First-principles data

Compound	Space group	System	Theory	Remark	Result	experiment
triclinic VCrP2Se8	P1, no. 1	neutral vacant Se site (site 2 of 4), 36-atom cell	r²SCAN+rVV10	-	average nearest-neighbor outward relaxation at the defect site 0.004 Å; maximum host-atom displacement 0.316 Å	-
monoclinic intermetallic PdAu4	C2/m, no. 12	-	EAM (force field)	-	Voigt–Reuss–Hill shear modulus 31.80 GPa; Young's modulus E in the Hill approximation 89.86 GPa	-
ZrSSe	P3m1	sheet, 3 layers	PBE+D3(BJ)	doubtful	EA 5.3 eV	-
orthorhombic intermetallic PtPdSn8	C222, no. 21	-	PET-OMat-S (machine-learned potential)	-	min. optical phonon freq. at Γ (imag. as negative) 46.11 cm⁻¹	-
monoclinic As2S3	C2/m, no. 12	-	rev-vdW-DF2	-	enthalpy of formation -0.2 eV per atom	As2S3 (α, orpiment, P21/c): formation enthalpy = -85.8 kJ/mol (298.15 K)
trigonal intermetallic WMoAl10	P312, no. 149	-	PBEsol	-	lattice parameter along the a axis 4.878 Å; lattice parameter c 8.830 Å	-
VF2	P42/mnm	(001) surface, 8.2 Å film	PBE	-	workfunction 2.5 eV	-
Fe	I4/mmm	neutral Fe vacancy, 32-atom cell, from the pure elements	PBE	-	formation enthalpy 2.1 eV	Fe (bcc, Im-3m): vacancy formation energy = 1.54 eV (paramagnetic)
orthorhombic Ga3As2Sb (010)	Imm2, no. 44	18.8 Å film	r²SCAN+rVV10	-	EA 4.2 eV	-
rhombohedral titanium chromium carbide (TiCrC2)	R-3m, no. 166	(11-20) slab, 5.9 Å film	PBEsol	doubtful	mean nearest-neighbor separation 1.946 Å; extent of the slab's atomic coordinates along the surface normal 4.497 Å; minimum distance between any two atoms 1.859 Å	-
C40 TaSi2 (0001)	-	11.0 Å film	PET-OMAD-S (machine-learned potential)	-	specific surface energy 2.3 J/m²	-
monoclinic TiSnS2Se2	C2/m, no. 12	-	PBE+D3(BJ)	-	lattice parameter along the a axis 13.07 Å; unit-cell parameter b 3.581 Å; lattice parameter c 6.442 Å; density ρ 4.870 g/cm³; mean nearest-neighbor separation 2.529 Å; β angle of the conventional unit cell 118.5 °	-